formula & symmetry & theory & shear modulus (Hill average) [GPa] & Young's modulus (Hill average) [GPa] & elastic constant C11 [GPa] & elastic constant C12 [GPa] & elastic constant C13 [GPa] & elastic constant C33 [GPa] \\
\hline
BaMg2Au & No. 160 & MACE-MPA-0 (machine-learned potential) & 13.50 & 34.81 & 55.22 & 26.89 & 13.89 & 37.26 \\